Computed values

PBEsol predicts that BiHfSr₂O₆ (P2₁/c, no. 14) has a compression modulus of 135 GPa.